DFT results

r²SCAN+rVV10 run on polar orthorhombic (Pca21) Hf₀.₅Zr₀.₅O₂ with Sc on 12.5% of the cation sites and compensating vacancies on 3.12% of the O sites, (001) film, -2% epitaxial strain, one Hf₁₄Zr₁₄Sc₄O₆₂ SQS supercell (remark: the polar phase is strongly distorted) finished: ECN(Sc) = 6.3, average length of bonds to Sc = 2.121 angstrom, ECN(Hf) = 6.7, average length of bonds to Hf = 2.111 angstrom, ECN(Zr) = 6.6, average length of bonds to Zr = 2.130 angstrom
r²SCAN+rVV10 run on non-polar orthorhombic (Pbcn) HfO2 with Sc on 12.5% of the cation sites and compensating vacancies on 3.12% of the O sites, stress-free, one quasi-random Hf28Sc4O62 cell finished: ECN(Sc) = 5.1, average length of bonds to Sc = 2.065 angstrom, ECN(Hf) = 5.7, average length of bonds to Hf = 2.077 angstrom, ECN(O) = 2.9, average length of bonds to O = 2.077 angstrom
r²SCAN+rVV10 run on orthorhombic Pca2_1 Hf₀.₅Zr₀.₅O₂ with Gd and Sc on 3.12% and 3.12% of the cation sites and compensating V_O on 1.56% of the O sites, zero stress, one Hf₁₅Zr₁₅GdScO₆₃ special quasirandom structure (SQS) finished: ECN(Sc) = 6.7, average length of bonds to Sc = 2.168 angstrom, ECN(O) = 3.4, average length of bonds to O = 2.138 angstrom
r²SCAN+rVV10 run on (Sc, Ta):Hf₀.₅Zr₀.₅O₂, antipolar orthorhombic Pbca, Sc/(all cations) = 6.25%, Ta/(all cations) = 6.25%, zero stress, one Hf₁₄Zr₁₄Sc₂Ta₂O₆₄ special quasirandom structure (SQS) finished: ECN(Sc) = 6.8, average length of bonds to Sc = 2.163 angstrom, ECN(Hf) = 6.8, average length of bonds to Hf = 2.133 angstrom, ECN(Zr) = 6.8, average length of bonds to Zr = 2.145 angstrom
r²SCAN+rVV10 run on anatase TiO2 with 2 Sc for Ti and 1 O vacancy in 12 formula units, lowest arrangement found, stress-free, space group P1 (remark: not checked against measurements) finished: effective co-ordination number of scandium = 5.9, maximum displacement of scandium atoms from their ideal sites = 0.15 angstrom, maximum displacement of oxygen atoms from their ideal sites = 0.71 angstrom
r²SCAN+rVV10 run on monoclinic HfO₂, space group P21/c, doped with scandium (6.25% of cation sites) and containing 1.56% compensating oxygen vacancies, Hf₃₀Sc₂O₆₃ SQS supercell, one configuration, matched to the polar phase's (001) plane at -1% biaxial strain, own lowest-energy orientation finished: ECN(Sc) = 6.1, average length of bonds to Sc = 2.114 angstrom, ECN(Hf) = 6.6, average length of bonds to Hf = 2.113 angstrom, ECN(O) = 3.4, average length of bonds to O = 2.113 angstrom
r²SCAN+rVV10 run on t-Hf₀.₅Zr₀.₅O₂:Sc (P42/nmc) with 6.25% Sc on the cation sublattice and 1.56% charge-compensating V_O on the O sublattice, Hf₁₅Zr₁₅Sc₂O₆₃ SQS supercell, one configuration, matched to the polar phase's (111) plane at +2% biaxial strain, own lowest-energy orientation (remark: the tetragonal cell is distorted, and is tetragonal only on average) finished: ECN(Sc) = 6.0, average length of bonds to Sc = 2.135 angstrom, ECN(Hf) = 6.6, average length of bonds to Hf = 2.134 angstrom, ECN(Zr) = 6.4, average length of bonds to Zr = 2.146 angstrom
r²SCAN+rVV10 run on LaScO₃ perovskite, biaxially strained (111) film, ε = +2%, space group P21/c (remark: not checked against measurements) finished: effective co-ordination number of scandium = 6, maximum displacement of scandium atoms from their ideal sites = 0.00 angstrom, maximum displacement of oxygen atoms from their ideal sites = 0.59 angstrom
r²SCAN+rVV10 run on anatase TiO₂:Sc,Cl (2 Sc replacing Ti, 2 Cl replacing O, 8-formula-unit cell), most favorable arrangement found, P1 symmetry, no external stress (remark: not checked against measurements) finished: effective co-ordination number of scandium = 4.1, maximum displacement of scandium atoms from their ideal sites = 0.98 angstrom, maximum displacement of chlorine atoms from their ideal sites = 0.90 angstrom, maximum displacement of oxygen atoms from their ideal sites = 0.98 angstrom
r²SCAN+rVV10 run on polar orthorhombic (Pca21) Hf0.5Zr0.5O2 with Y on 6.25% of the cation sites, Sc on 6.25% of the cation sites and compensating vacancies on 3.12% of the O sites, stress-free, one quasi-random Hf14Zr14Y2Sc2O62 cell (remark: the polar phase is strongly distorted) finished: ECN(Sc) = 6.0, average length of bonds to Sc = 2.127 angstrom, ECN(O) = 3.4, average length of bonds to O = 2.143 angstrom
r²SCAN+rVV10 run on polar orthorhombic Hf₀.₅Zr₀.₅O₂ (space group Pca2_1) with 6.25% of the cations replaced by Sc and 3.12% by W, zero stress, one Zr₁₅Hf₁₄Sc₂WO₆₄ special quasirandom structure (SQS) finished: ECN(Sc) = 6.5, average length of bonds to Sc = 2.149 angstrom, ECN(Hf) = 6.7, average length of bonds to Hf = 2.130 angstrom, ECN(Zr) = 6.7, average length of bonds to Zr = 2.143 angstrom
r²SCAN+rVV10 run on orthorhombic Pca2_1 Hf₀.₅Zr₀.₅O₂ with Y and Sc on 3.12% and 3.12% of the cation sites and compensating V_O on 1.56% of the O sites, zero stress, one Hf₁₅Zr₁₅YScO₆₃ special quasirandom structure (SQS) finished: ECN(Sc) = 5.8, average length of bonds to Sc = 2.116 angstrom, ECN(O) = 3.4, average length of bonds to O = 2.137 angstrom
r²SCAN+rVV10 run on antipolar orthorhombic Hf₀.₅Zr₀.₅O₂ (Pbca) with 3.12 cat.% Ga, 3.12 cat.% Sc and charge-compensating oxygen vacancies (1.56% of O sites), zero stress, one Hf₁₅Zr₁₅GaScO₆₃ special quasirandom structure (SQS) finished: ECN(Sc) = 6.8, average length of bonds to Sc = 2.175 angstrom, ECN(O) = 3.4, average length of bonds to O = 2.131 angstrom
r²SCAN+rVV10 run on tetragonal (P42/nmc) Hf0.5Zr0.5O2 with Sc on 12.5% of the cation sites and Nb on 12.5% of the cation sites, stress-free, one quasi-random Hf12Zr12Sc4Nb4O64 cell finished: ECN(Sc) = 6.5, average length of bonds to Sc = 2.160 angstrom, ECN(Hf) = 6.7, average length of bonds to Hf = 2.136 angstrom, ECN(Zr) = 6.6, average length of bonds to Zr = 2.146 angstrom
r²SCAN+rVV10 run on polar orthorhombic (Pca21) Hf0.5Zr0.5O2 with Al on 3.12% of the cation sites, Sc on 3.12% of the cation sites and compensating vacancies on 1.56% of the O sites, stress-free, one quasi-random Hf15Zr15AlScO63 cell finished: ECN(Sc) = 6.8, average length of bonds to Sc = 2.163 angstrom, ECN(O) = 3.3, average length of bonds to O = 2.122 angstrom
r²SCAN+rVV10 run on wurtzite GaN doped with Sc (33.3% of all cation sites), with the dopants filling adjacent c-planes in sequence, Ga₃₂Sc₁₆N₄₈ supercell, cell shape and volume relaxed to zero stress finished: ECN(Sc) = 4.0, average length of bonds to Sc = 2.052 angstrom, ECN(Ga) = 4.0, average length of bonds to Ga = 1.971 angstrom, ECN(N) = 3.9, average length of bonds to N = 1.995 angstrom
r²SCAN+rVV10 run on t-HfO₂:Sc (P42/nmc) with 18.8% Sc on the cation sublattice and 4.69% charge-compensating V_O on the O sublattice, zero stress, one Hf₂₆Sc₆O₆₁ special quasirandom structure (SQS) (remark: the tetragonal cell is distorted, and is tetragonal only on average; nearer to cubic than to tetragonal) finished: ECN(Sc) = 6.4, average length of bonds to Sc = 2.157 angstrom, ECN(Hf) = 6.8, average length of bonds to Hf = 2.133 angstrom, ECN(O) = 3.6, average length of bonds to O = 2.140 angstrom
r²SCAN+rVV10 run on monoclinic (P21/c) ZrO2 with Sc on 6.25% of the cation sites and compensating vacancies on 1.56% of the O sites, clamped to the polar phase's (001) plane at -1% biaxial strain, in its own lowest orientation, one quasi-random Zr30Sc2O63 cell finished: ECN(Sc) = 6.2, average length of bonds to Sc = 2.118 angstrom, ECN(Zr) = 6.6, average length of bonds to Zr = 2.128 angstrom, ECN(O) = 3.4, average length of bonds to O = 2.128 angstrom
r²SCAN+rVV10 run on tetragonal (P42/nmc) ZrO2 with Sc on 6.25% of the cation sites and Nb on 6.25% of the cation sites, stress-free, one quasi-random Zr28Sc2Nb2O64 cell finished: ECN(Sc) = 6.5, average length of bonds to Sc = 2.171 angstrom, ECN(Zr) = 6.6, average length of bonds to Zr = 2.150 angstrom, ECN(Nb) = 4.5, average length of bonds to Nb = 1.942 angstrom
r²SCAN+rVV10 run on polar orthorhombic (Pca21) ZrO2 with Sc on 6.25% of the cation sites, compensating vacancies on 1.56% of the O sites and uncompensated vacancies on 3.12% of the O sites, stress-free, one quasi-random Zr30Sc2O61 cell finished: ECN(Sc) = 6.2, average length of bonds to Sc = 2.136 angstrom, ECN(Zr) = 6.4, average length of bonds to Zr = 2.139 angstrom, ECN(O) = 3.4, average length of bonds to O = 2.139 angstrom
r²SCAN+rVV10 run on P42/nmc tetragonal HfO₂:(Sc,H), Sc on 3.12% of cation sites, H on 1.56% of anion sites, zero stress, one Hf₃₁ScO₆₃H special quasirandom structure (SQS) finished: ECN(Sc) = 6.6, average length of bonds to Sc = 2.141 angstrom, ECN(Hf) = 6.6, average length of bonds to Hf = 2.138 angstrom, ECN(O) = 3.3, average length of bonds to O = 2.139 angstrom
r²SCAN+rVV10 run on non-polar orthorhombic (Pbcn) HfO2 with Sc on 3.12% of the cation sites and Nb on 3.12% of the cation sites, stress-free, one quasi-random Hf30ScNbO64 cell finished: ECN(Sc) = 5.9, average length of bonds to Sc = 2.106 angstrom, ECN(Hf) = 5.8, average length of bonds to Hf = 2.080 angstrom, ECN(Nb) = 5.7, average length of bonds to Nb = 1.985 angstrom
r²SCAN+rVV10 run on monoclinic ZrO₂, space group P21/c, doped with scandium (12.5% of cation sites) and containing 3.12% compensating oxygen vacancies, zero stress, one Zr₂₈Sc₄O₆₂ special quasirandom structure (SQS) finished: ECN(Sc) = 6.1, average length of bonds to Sc = 2.124 angstrom, ECN(Zr) = 6.5, average length of bonds to Zr = 2.134 angstrom, ECN(O) = 3.4, average length of bonds to O = 2.135 angstrom
r²SCAN+rVV10 run on anatase TiO₂:Sc,Sb (4 Sc and 4 Sb at Ti sites, 8-formula-unit cell), most stable ordering identified (I4̄m2), optimized at zero stress (remark: not checked against measurements) finished: effective co-ordination number of scandium = 5.8, maximum displacement of scandium atoms from their ideal sites = 0.00 angstrom, maximum displacement of oxygen atoms from their ideal sites = 0.20 angstrom
r²SCAN+rVV10 run on GaN:Sc (layered hexagonal, planarity enforced, 25% of cation sites, adjacent (0001) planes filled sequentially), Ga₃₆Sc₁₂N₄₈ supercell, cell shape and volume relaxed to zero stress finished: ECN(Sc) = 4.2, average length of bonds to Sc = 2.045 angstrom, ECN(Ga) = 4.6, average length of bonds to Ga = 2.044 angstrom, ECN(N) = 4.5, average length of bonds to N = 2.044 angstrom
r²SCAN+rVV10 run on ZrO₂ in the tetragonal P42/nmc phase with 3.12% scandium and 3.12% niobium substitution on the cation sublattice, zero stress, one Zr₃₀ScNbO₆₄ special quasirandom structure (SQS) finished: ECN(Sc) = 6.5, average length of bonds to Sc = 2.170 angstrom, ECN(Zr) = 6.7, average length of bonds to Zr = 2.154 angstrom, ECN(Nb) = 4.3, average length of bonds to Nb = 1.927 angstrom
r²SCAN+rVV10 run on anatase TiO2 with 1 Sc for Ti and 1 Ta for Ti in 16 formula units, lowest arrangement found, stress-free, space group Pmm2 (remark: not checked against measurements) finished: effective co-ordination number of scandium = 5.9, maximum displacement of scandium atoms from their ideal sites = 0.00 angstrom, mean Ta–X distance (X = bonded atom) = 1.963 angstrom, length of the shortest bond to any tantalum atom = 1.915 angstrom, effective co-ordination number of tantalum = 5.9, maximum displacement of tantalum atoms from their ideal sites = 0.04 angstrom
r²SCAN+rVV10 run on anatase TiO2 with 1 Sc for Ti and 1 P for Ti in 8 formula units, lowest arrangement found, stress-free, space group Cm (remark: not checked against measurements) finished: effective co-ordination number of scandium = 5.5, maximum displacement of scandium atoms from their ideal sites = 0.17 angstrom, mean P–X distance (X = bonded atom) = 1.638 angstrom, length of the shortest bond to any phosphorus atom = 1.589 angstrom, effective co-ordination number of phosphorus = 4.7, maximum displacement of phosphorus atoms from their ideal sites = 0.36 angstrom
r²SCAN+rVV10 run on monoclinic HfO₂, space group P21/c, doped with scandium (6.25% of cation sites) and containing 1.56% compensating oxygen vacancies, zero stress, one Hf₃₀Sc₂O₆₃ special quasirandom structure (SQS) finished: ECN(Sc) = 6.1, average length of bonds to Sc = 2.125 angstrom, ECN(Hf) = 6.7, average length of bonds to Hf = 2.123 angstrom, ECN(O) = 3.4, average length of bonds to O = 2.124 angstrom
r²SCAN+rVV10 run on polar orthorhombic (Pca21) Hf0.5Zr0.5O2 with Sc on 6.25% of the cation sites, compensating vacancies on 1.56% of the O sites and uncompensated vacancies on 3.12% of the O sites, stress-free, one quasi-random Hf15Zr15Sc2O61 cell finished: ECN(Sc) = 6.2, average length of bonds to Sc = 2.134 angstrom, ECN(Hf) = 6.5, average length of bonds to Hf = 2.126 angstrom, ECN(Zr) = 6.4, average length of bonds to Zr = 2.137 angstrom